Q: What does HSE06 hybrid DFT give for In₂GaAlTe₄ in I-42m?
A: The lattice constant a is 8.538 Å, the lattice constant c is 6.772 Å, the density is 5.629 g/cm³, the mean distance to the nearest neighbour is 2.827 Å and the shortest distance between two atoms is 2.639 Å.

Task: estimate the r2SCAN meta-GGA result for the (10-10) surface of Hf2CrB6 in P6/mmm (13.8 Å film) (remark: doubtful).
Answer: work function 4.38 eV

Q: What does r2SCAN meta-GGA give for the (110) surface plane of Cd₂OSe in I-42d (film 7.9 angstroms in thickness)?
A: The surface energy is 0.55 J/m².

Q: What does HSE12 give for MgIn2Se4 in I-42m?
A: The calculated band gap is 2.30 eV.

Task: estimate the HISS+SOC result for TaNi in P4/nmm.
Answer: density of states within about 0.2 eV of the Fermi level 0.378 states/eV per atom and mean Fermi velocity 5.940 10⁵ m/s

Q: What does HSE06 hybrid DFT give for the point defect In_Pb in scrutinyite (PbO₂) (substitution level 1/8)?
A: The calculated widest gap near the Fermi level is 0.480 eV, the calculated gap between filled and empty levels is 0.480 eV, the net spin moment of the cell is 1 μB and the largest spin moment on one atom is 0.443 μB.
In the lab, undoped PbO2 (β, P42/mnm) shows an optical gap of 1.7 eV.

Q: What does DFT (PBEsol) give for the (001) surface plane of Pb₈Te in I4/mmm (film 5.0 angstroms in thickness) (remark: doubtful)?
A: The work function is 3.64 eV.

Q: What does DFT (PBEsol) give for MgCu₂SiSTe₃ in Cm?
A: The elastic Debye temperature is 241.8 K.

Task: estimate the DFT (PBEsol) result for a neutral Mg-on-Se antisite in MgSe2 in R-3m (24-atom cell).
Answer: density of states within about 0.4 eV of the Fermi level 0.170 states/eV per atom

Q: What does optB88-vdW give for Cr2AsPS8 in Cm?
A: The calculated band gap is 0.20 eV.

Q: What does r2SCAN meta-GGA give for the (10-11) surface of YGa3 in R-3m (10.4 Å film)?
A: The surface energy is 0.98 J/m².

Task: estimate the HSE06 hybrid DFT result for the (100) surface plane of Al₂BAs₃ in I-4m2 (film 5.6 angstroms in thickness).
Answer: calculated band gap 0.00 eV

Task: estimate the DFT (PBEsol) result for a (111) surface slab of Rh₃Ga (thickness: approx. 13 Å).
Answer: work function 5.04 eV

Q: What does DFT (PBEsol) give for Co4NiAg3 in Cmmm?
A: The calculated band gap is 0.00 eV.

Task: estimate the r2SCAN meta-GGA result for VW in P4/nmm.
Answer: density of states within about 0.2 eV of the Fermi level 0.870 states/eV per atom and mean Fermi velocity 5.002 10⁵ m/s

Q: What does r2SCAN+SOC give for TaIr8Al27 in R3m (far pair) (remark: doubtful: it includes the strain energy of another functional's geometry)?
A: The interaction energy of the pair (negative for attraction) is 0.514 eV.

Q: What does r2SCAN meta-GGA give for Fr₄OCl₂ in I4/mmm?
A: The calculated smallest direct gap is 0.477 eV.

Task: estimate the HISS result for the (11-20) surface plane of Co₂NiAl₃ in P3m1 (film 5.4 angstroms in thickness).
Answer: net magnetic moment 0.60 μB per atom

Task: estimate the HSE06 hybrid DFT result for Fe substituting for Co (site 1 of 2) in LiCoSO4F in P-1 (1 in 4).
Answer: calculated gap between filled and empty levels 3.365 eV, net spin moment of the cell 13 μB and largest spin moment on one atom 3.590 μB

Q: What does r2SCAN meta-GGA give for the (11-20) surface plane of Ti₄Co₃Pd in R-3m (film 4.2 angstroms in thickness) (remark: doubtful)?
A: The surface energy is 1.93 J/m².

Task: estimate the DFT (PBEsol) result for RuZn₄ in I4/m.
Answer: calculated band gap 0.00 eV

Q: What does DD-r2SCANH give for Y₃ScO₆ in R-3?
A: The calculated widest gap near the Fermi level is 7.346 eV and the calculated gap between filled and empty levels is 7.346 eV.

Q: What does DFT (PBEsol) give for ZrPdIn₂ in Cmcm (remark: without LO-TO splitting)?
A: The highest zone-center phonon frequency is 200 cm⁻¹.

Task: estimate the r2SCAN meta-GGA result for the (001) surface plane of TiVGe in P4/nmm (film 14.0 angstroms in thickness).
Answer: density of states within about 0.2 eV of the Fermi level 0.727 states/eV per atom, spin polarisation near the Fermi level 33.52 % and largest spin moment on one atom 0.861 μB